- RaSiO3 [P212121]: r²SCAN shifted to the HSE06 gap long-wavelength limit of the optical refractive index n∞ 1.68, electronic dielectric constant 2.83, refractive index at 589 nm 1.70, double refraction at long wavelengths 0.016, Δn at 589 nm 0.018, reciprocal dispersive power 63